First-principles data

Formula & Case & Theory & Remark & Electron affinity χ referenced to the bulk CBM on the side with the higher vacuum level [eV] & Bulk-referenced electron affinity (lower-vacuum-level side) [eV] \\
\hline
free-standing cubic (P$\bar{4}$3m) ZrO$_2$(111) slab with 5 cation layers & clean surface, symmetry-constrained & r2SCAN+rVV10 & not checked against measurements; keeps its phase only while its symmetry is held; the k-mesh can miss a band edge & 3.03 & 2.96 \\